According to r2SCAN+U, CrSrF6 (space group R-3) has an on-site magnetic moment m_Cr of 1.63 Bohr magnetons. According to r²SCAN, Ga2Zn2Mg7 (space group C2/m) has a worst-axis ρ_0λ of 15.8 ×10⁻¹⁶ Ω m². At the r²SCAN level, GaBiCaB2O7 (space group Cmm2) shows a Bi 6s electron count per atom (filled states) of 1.9, a centroid of the occupied Bi 6s PDOS (E_VBM = 0) of -7.96 eV, a Bi 6p electron count per atom (filled states) of 1.3, a centroid of the occupied Bi 6p PDOS (E_VBM = 0) of -3.82 eV, a Ga 4s electron count per atom (filled states) of 0.5 and a centroid of the occupied Ga 4s PDOS (E_VBM = 0) of -6.48 eV. At the r²SCAN level, IrFe3 (space group P2/m) shows an on-site magnetic moment m_Ir of 0.89 Bohr magnetons. According to r2SCAN+rVV10, Ba2ScAg3Bi4 (space group P-4m2) has a modulus of the Sc atomic spin moment with SO coupling of 0.22 Bohr magnetons and a total m_s (with SOC) of 0.41 μB per formula unit. At the r2SCAN+U shifted to the HSE06 gap level, lithium cobalt arsenate (space group P2_1/m) shows a photon energy at which the direct absorption coefficient reaches 1 μm⁻¹ of 4.69 eV, a computed energy difference ΔE (absorption onset minus band gap) of 0.70 eV, a photon energy at which the direct absorption coefficient reaches 10 μm⁻¹ of 5.38 eV, a direct absorption coefficient at 589 nm of 0.00 per μm and a maximum theoretical PV efficiency for a 0.5-micrometer-thick absorber (direct absorption only) of 0.0 %. According to HSE, Ni2UO10P2 (space group C2/m) has a computed direct band gap of 3.34 eV and a computed band gap in the presence of spin-orbit coupling of 3.17 eV. At the r²SCAN level, Co3WTi4 (space group P4/mmm) shows a closest Ti–Co contact distance of 2.59 Å and a closest Ti–W contact distance of 2.70 Å. At the r2SCAN+U+rVV10 level, MoN2F4 (space group P-1) shows an electron mass in a direction 5° away from the perpendicular to the b–c plane of 30 mₑ. According to r²SCAN, In3Rh (space group P4_2/mnm) has a mean net atomic charge of Rh from Bader analysis of -0.91 e and a mean net atomic charge of In from Bader analysis of 0.30 e. According to r2SCAN+rVV10, BiLa4NTe (space group Cmcm) has a Bi 6p electron count per atom (filled states) of 3.6, a barycentre of the filled part of the Bi 6p band referenced to the Fermi energy of -2.47 eV, a N 2p electron count per atom (filled states) of 3.8, a barycentre of the filled part of the N 2p band referenced to the Fermi energy of -3.11 eV, a Te 5s electron count per atom (filled states) of 1.6 and a barycentre of the filled part of the Te 5s band referenced to the Fermi energy of -12.16 eV. At the r2SCAN+U level, NiSeO4 (space group Cmcm) shows a largest magnetic moment from the spin density integrated over an atomic sphere of 1.72 Bohr magnetons, an average spin splitting in the highest 1 eV of occupied states of 0.022 eV, an average spin splitting in the lowest 1 eV of unoccupied states of 0.031 eV and an energy difference E_non-AM − E_AM between the most stable non-altermagnetic and altermagnetic orders of 1.9 meV per magnetic atom. According to r2SCAN+U+rVV10, CsCaMnCl6 (space group C2) has a hull distance of 71 meV/atom and a volumetric mass density of 2.50 g/cc. At the r²SCAN level, ZnIrTi2 (space group P4/mmm) shows a Ti 3d electron count per atom (filled states) of 3.0, a barycentre of the filled part of the Ti 3d band referenced to the Fermi energy of -2.36 eV, an Ir 5d electron count per atom (filled states) of 8.0, a barycentre of the filled part of the Ir 5d band referenced to the Fermi energy of -3.76 eV, a Zn 3d electron count per atom (filled states) of 9.9 and a barycentre of the filled part of the Zn 3d band referenced to the Fermi energy of -7.72 eV. At the r2SCAN+U level, RhCoCa2O6 (space group P-1) shows a modulus of rigidity of 62.8 GPa, a Young's modulus E of 167 GPa, a Poisson's ratio of 0.33, a volumetric mass density of 5.00 g/cc, a bulk modulus B of 166 GPa and a universal elastic anisotropy index of 0.56. At the r2SCAN+U level, Cu2NiF6 (space group C2/c) shows a m*_DOS (electrons) of 4.5 mₑ, a conduction-band effective DOS at 300 K of 2.4e+20 per cm³, a gap to the next-higher conduction band in the same spin channel of 0.12 eV, an effective hole mass of 5.0 mₑ, an effective hole mass for density of states calculations of 13 mₑ and a valence band effective density of states N_v at 300 K of 1.1e+21 per cm³. According to r²SCAN, AlTiGe (space group Cmcm) has a worst-axis ρ_0λ of 23.9 ×10⁻¹⁶ Ω m². At the r²SCAN level, Tb5Dy3N8 (space group R-3m) shows a m_e* of 0.17 mₑ. At the r²SCAN level, Zn3Rh4As (space group P4/mmm) shows a CIE L* of 78, a colour parameter a* of 0.00, a CIE 1976 b* coordinate of -1 and a metric chroma C*_ab of 1. At the r2SCAN+rVV10 level, Sb2TeS2 (space group R-3m) shows a mean Sb Bader volume of 22.3 Å^3, a mean Te Bader volume of 32.5 Å^3 and a mean S Bader volume of 28.9 Å^3. According to r²SCAN, Ag2YBa (space group P4/mmm) has a partial DOS of Ba 5d states at E_F per eV and Ba atom of 1.23, a partial DOS of Y 4d states at E_F per eV and Y atom of 1.26 and a partial DOS of Ag 4d states at E_F per eV and Ag atom of 0.058. According to r²SCAN, Ir5TaZr6 (space group Cmmm) has an unscreened intraband plasma energy of 4.23 eV, a lowest of the three principal unscreened plasma energies of 3.91 eV, an energy of the lowest-lying plasmon of 11.88 eV, a −ε′/ε″ (633 nm) of 0.19, a solar energy absorption of an opaque layer of 37 % and a luminous transmittance of a 10 nm thick film of 19 %. According to r2SCAN+rVV10, C5H7N3O2 (space group P2_1/c) has a N 2p electron count per atom (filled states) of 3.2 and a centroid of the occupied N 2p PDOS (E_VBM = 0) of -3.79 eV. At the r2SCAN shifted to the HSE06 gap level, NaPtPuO6 (space group P-31c) shows a refractive index in the long-wavelength limit of 2.46, a high-frequency dielectric constant ε_∞ of 6.07, a n(589 nm) of 2.91, a birefringence Δn at long wavelengths of 0.487, a birefringence at a wavelength of 589 nm of 0.752 and a photon energy at which the direct absorption coefficient reaches 1 μm⁻¹ of 2.17 eV.